Calculations on Cu on Zn's site next to a vacancy of Zn in wurtzite ZnO (space group P63mc) (charge -1, spin 1, about Cs symmetry, nucleus: Zn with 4 O at 1.94 to 1.99 Å, 3.21 Å from the atom with the most spin, mean of 2 alike) with HSE06 yield a CQ(⁶⁷Zn) of 8.25 MHz, a quadrupolar asymmetry parameter ηQ of 0.55, an integrated spin magnetization in the atom's Voronoi volume of 0.005 electrons, an atomic s spin population ρs (PAW sphere) of -0.003 electrons, an atomic p spin population ρp (PAW sphere) of -0.002 electrons and a d-projected spin magnetization within the atom's PAW sphere of 0.009 electrons.